Computed values

r2SCAN gives the v_O–v_O center in monoclinic HfO2 (most stable configuration of each charge state) (remark: the pair may not be bound; not checked against measurements) a lowest eigenvalue of the elastic dipole tensor in charge state +2, with the Fermi level at the VBM (positive for lattice expansion) of -5.0 eV, a middle of the three eigenvalues of the elastic dipole P, charge state q = +2, Fermi level pinned at the VBM, P > 0 for expansion of -1.9 eV and a P_1 in the +2 charge state for E_F = E_v (elastic dipole principal values ordered P_1 ≥ P_2 ≥ P_3, positive for dilatation of the crystal) of 5.6 eV.